We ran DFT-LDA on Au1 In2 Sb1 (space group F-43m, cubic) (at the lattice parameters of Li2AuSb) and found that its density of states within about 0.2 eV of the Fermi level is 0.415 states/eV per atom and its mean Fermi velocity is 9.628 10⁵ m/s.